Calculated properties

| Crystal | Space group | Case | Method | Result |
|---|---|---|---|---|
| InAlP2 | R3m | - | DFT (r2SCAN) | unit cell dimension a 4.021 Å; c 39.52 Å; density 3.668 g/cc; average nearest-neighbor distance ⟨d_NN⟩ 2.427 Å; minimum distance between any two atoms 2.356 Å |
| Na6SbBi | P-6m2 | - | DFT-PBEsol | unit cell dimension a 5.365 Å; c 9.547 Å |
| GeSi3O8 | C2 | substitutional boron on the silicon site (BSi) (site 2 of 2), substituted fraction x = 1/6 | DFT-PBEsol | unit cell dimension a 6.980 Å; length of lattice vector b 6.989 Å; c 6.821 Å; mean distance between the dopant and its 4 nearest neighbours 1.456 Å; ΔV_atom/V_atom -6.101 % |
| rock-salt indium nitride | Fm-3m | substitutional antimony on the indium site (SbIn), substituted fraction x = 1/16 | DFT-PBEsol | unit cell dimension a 4.665 Å; mean distance between the dopant and its 6 nearest neighbours 2.337 Å; ΔV_atom/V_atom 1.616 % |